formula; space group; method; absorption cross section per unit volume of a small sphere in water from 400 to 700 nm [μm²/μm³]; absorption cross section per unit volume of a small sphere in water from 700 to 1350 nm [μm²/μm³]
trigonal Mg₆Pd₁₀Cu; P-31m, trigonal; DFT-r2SCAN; 23; 5.4
rhombohedral Ca₂LaCu₂Al₇; R-3m, rhombohedral; DFT-r2SCAN; 15; 4.4
hexagonal HfTaAlC; P-6m2, hexagonal; DFT-r2SCAN; 14; 5.2
orthorhombic Na₂SnBr₅; Cmcm, orthorhombic; r2SCAN+rVV10; 4.5; 2.5